Simulation summary

Calculations on the (001) surface of Al2VO5 (Cmcm) (9.6 Å film) with r2SCAN+D3(BJ)-ATM yield a maximum local spin moment of 0.784 μ_B. Calculations on In substituting for Al in Mo3Al2C (P4132) (1 in 8) with r²SCAN yield an electronic density of states near the Fermi level (within about 0.4 eV) of 0.618 states/eV per atom. With LDA, we obtain for a neutral Pt-on-Al antisite in Pt6PdAl (P4/mmm) (32-atom cell) an electronic density of states near the Fermi level (within about 0.4 eV) of 1.063 states/eV per atom. With r²SCAN, we obtain for Hg3TeSe2 (Pm, No. 6) a ΔH_mix relative to HgSe (R3m) and HgTe (R3m) of 9.889 meV per atom. With LDA, we obtain for a (100) film of Mg4CuZn (about 13 Å thick, with Cd for the outermost Mg) a workfunction of 4.27 eV. Calculations on the neutral O_{i} defect in Pt2AgSn4 (R-3m, No. 166) (periodic cell with 28 atoms) with PBEsol yield a maximum host-atom displacement of 0.257 Å. Calculations on Y2PdGa (P4/mmm, No. 123) with HSE06 (remark: doubtful: it includes the strain energy of another functional's geometry) yield an E_form of -0.85 eV per atom. Calculations on MgPd2Zn5 (C2/m, No. 12) with BEEF-vdW (remark: doubtful) yield an electronic density of states near the Fermi level (within about 0.4 eV) of 0.281 states/eV per atom. Calculations on a neutral Hf vacancy (5-fold site) in HfSnS3Te (Cm) (24-atom cell) with r2SCAN+D3(BJ) yield an average outward movement of the atoms coordinating the defect site of -0.047 Å and a maximum host-atom displacement of 1.699 Å. Calculations on a (010) slab of GaAl2B2N5 (Imm2, No. 44) (7.1 Å thick layer) with sX-LDA yield an E_vac − E_CBM of 2.38 eV. Calculations on a (100) surface slab of FeIr2Rh (~8 Å thick ({110} of the parent tetragonal lattice), outermost Fe replaced by Ru) with LDA yield a theoretical electronic band gap of 0.00 eV. Calculations on Cr substituting for Mo in TiTaWMo (F-43m) (1 in 8) with PBEsol yield an electronic density of states near the Fermi level (within about 0.4 eV) of 1.168 states/eV per atom, a DOS spin polarization near EF of -1.79 %, a M_tot per cell of 0.749 μ_B and a maximum local spin moment of 0.712 μ_B. Calculations on Sr2MgRhO6 (I4/m, No. 87) with PBEsol (remark: not the ground state; doubtful) yield a lowest optical phonon frequency at Γ (imaginary shown as negative) of 38.47 cm^-1. With r²SCAN, we obtain for the Cd_{Pt} defect in Pt2Si3 (P63/mmc, No. 194) (on 1 of 12 sublattice sites) a substitution energy E_sub of 3.35 eV. With WC, we obtain for the (010) surface of Li2TaO3 (C2/m) (13.2 Å film) an E_vac − E_CBM of 3.06 eV. Calculations on the (100) surface of InGa2AsSb2 (Imm2) (8.6 Å film) with r2SCAN+D4 yield a surface energy of 0.64 J/m^2. Calculations on In2SnBr2I2 (C2/m, No. 12) with r²SCAN yield a me* of 0.57 m0. With HSE06, we obtain for the neutral V_{Mg} defect in Mg2Rh5CoB2 (P4/mbm, No. 127) (periodic cell with 40 atoms) (remark: doubtful: the cells may be in different spin or electronic states, so their differences needn't come from the stated change) a DOS spin polarization near EF of -1.52 % and a M_tot per cell of 11.18 μ_B. With MS-B86bl, we obtain for Zr6AlAs2 (P-62m, No. 189) a V/N of 20.3 Å3/atom. Calculations on the Se_{Te} defect (3-fold site) in Sb4Te3 (R-3m, No. 166) (dopant: Se, 16.7%) with HSE12s yield a theoretical gap between the highest occupied and lowest unoccupied levels of 0.142 eV. With r²SCAN, we obtain for SrPdP (I41md, No. 109) a V/N of 21.7 Å3/atom. With r2SCAN+D3(BJ)-ATM, we obtain for the neutral Ca_{i} defect in Ba2Ca2PBiO (I4mm, No. 107) (periodic cell with 35 atoms) (remark: doubtful: the moment doesn't fit the electron count, so bands are partly filled on this k-mesh) a M_tot per cell of 1.5 μ_B and a maximum local spin moment of 0.113 μ_B. Calculations on ScTi5Co6 (Immm, No. 71) with r2SCAN+rVV10 yield a magnetic moment of 0.39 μ_B/atom. Calculations on an isolated sheet of AsSeCl (C2/m, No. 12) (3 layers thick) with HSE06+D3 yield an average nearest-neighbour interatomic distance of 2.529 Å, a thickness excluding van der Waals radii of 16.04 Å and an average interlayer spacing of 6.342 Å. Calculations on the Ag_{Si} defect in fluorite-type nickel disilicide (on 1 of 16 sublattice sites) with PBEsol yield a substitution energy E_sub of 0.81 eV. Calculations on a (001) slab of RbAuCdS2 (Pcca, No. 54) (3.5 Å thick layer) with r²SCAN yield an ionization potential of 5.07 eV. With optB88-vdW, we obtain for Y substituting for Ta (site 1 of 2) in 6R-TaSe2 (R3m) (1 in 8) (remark: doubtful: it includes the strain energy of another functional's geometry) a substitution energy E_sub of -1.70 eV. With LDA, we obtain for the (001) surface of BaCuSn2 (Cmcm) (6.9 Å film) a workfunction of 3.82 eV. With HSE06, we obtain for the (100) surface of VHfTaC3 (I4mm) (6.3 Å film) (remark: doubtful: it includes the strain energy of another functional's geometry) a surface energy of 3.28 J/m^2. Calculations on V2MoCr (Fm-3m) with MACE-MPA-0 (machine-learned potential) yield a V/N of 13.5 Å3/atom. Calculations on the Cd_{Fe} defect in Sr2FeNbO6 (strontium iron niobate) (Fm-3m, No. 225) (on 1 of 4 sublattice sites) with optPBE-vdW yield an electronic density of states near the Fermi level (within about 0.4 eV) of 0.204 states/eV per atom, a DOS spin polarization near EF of 16.89 %, a M_tot per cell of 13.8 μ_B and a maximum local spin moment of 3.711 μ_B. With PBEsol, we obtain for TiAgCuAl (P4mm, No. 99) a V/N of 14.8 Å3/atom.